Computed values

- Cu8Si [I4/mmm]: GGA-PBEsol enthalpy of formation -0.06 eV/atom
- Sc3CrS6 [R-3]: HSE enthalpy of formation -1.85 eV/atom
- Ir-Rh-Co-Ni compound IrRh2Co2Ni3 [Fmmm, No. 69]: GGA-PBEsol enthalpy of formation 0.05 eV/atom
- Ti-Cu-Ag compound Ti4CuAg5 [Amm2, No. 38]: r²SCAN enthalpy of formation 0.08 eV/atom
- Nb2GaC [R-3m]: rev-vdW-DF2 (remark: doubtful: it includes the strain energy of another functional's geometry) enthalpy of formation -0.50 eV/atom
- Ir-Cu compound IrCu8 [I4/mmm, No. 139]: HSE (remark: doubtful: it includes the strain energy of another functional's geometry) enthalpy of formation 0.06 eV/atom
- Ba5SrLu4O10Te2 [I4mm]: r²SCAN enthalpy of formation -3.22 eV/atom
- Ti-Mo-Al compound Ti2MoAl3 [Cmmm, No. 65]: r2SCAN+SOC (remark: doubtful: it includes the strain energy of another functional's geometry) enthalpy of formation -0.39 eV/atom
- Ba-Rh compound Ba2Rh [P-3m1, No. 164]: r²SCAN enthalpy of formation -0.19 eV/atom
- Ge1 S4 Se6 Sn4 [Cm, No. 8], 2D sheet, 1L nanosheet: PET-MAD-S 1.6+D3(BJ) (machine-learned potential) enthalpy of formation -0.36 eV/atom
- Sb3Te2 [R-3m]: HSE (remark: doubtful: it includes the strain energy of another functional's geometry) enthalpy of formation -0.02 eV/atom
- MnCr2O8 (manganese chromium oxide) [P-3, No. 147]: r2SCAN+rVV10 enthalpy of formation -1.76 eV/atom
- La-Ru-Sn compound La3RuSn [P2_1/m, No. 11]: HSE (remark: doubtful: it includes the strain energy of another functional's geometry) enthalpy of formation -0.57 eV/atom
- Cd4 Hg1 S1 Te4 [R3m, No. 160]: PET-OMAD-S (machine-learned potential) enthalpy of formation -0.35 eV/atom
- Cd5 S5 Se1 Zn1 [P2, No. 3]: HSE enthalpy of formation -0.80 eV/atom
- Ca-Mg-Zn compound CaMg3Zn [P2_1/m, No. 11]: BEEF-vdW (remark: doubtful: it includes the strain energy of another functional's geometry) enthalpy of formation -0.11 eV/atom
- SrCa2Ga [P4/mmm]: r²SCAN enthalpy of formation -0.22 eV/atom
- N4 O1 S1 Ti4 [Cm, No. 8]: LDA (remark: doubtful: it includes the strain energy of another functional's geometry) enthalpy of formation -1.78 eV/atom
- SnPtS3Se [Cm], sheet, 1 layer: r2SCAN+D3(BJ) enthalpy of formation -0.46 eV/atom
- Ca2Ni4AlGa3 [C222]: LDA (remark: doubtful: it includes the strain energy of another functional's geometry) enthalpy of formation -0.41 eV/atom
- TlInSe (thallium indium selenide) [C2/m, No. 12]: r²SCAN enthalpy of formation -0.42 eV/atom
- In3Ga2Al3P8 (indium gallium aluminum phosphide) [Pm, No. 6]: GGA-PBEsol enthalpy of formation -0.37 eV/atom
- Cs2 Pt1 S1 Se1 [Imm2, No. 44]: vdW-DF (remark: doubtful: it includes the strain energy of another functional's geometry) enthalpy of formation -1.10 eV/atom
- Ag4Cu5 [P-1]: HSE (remark: doubtful: it includes the strain energy of another functional's geometry) enthalpy of formation 0.08 eV/atom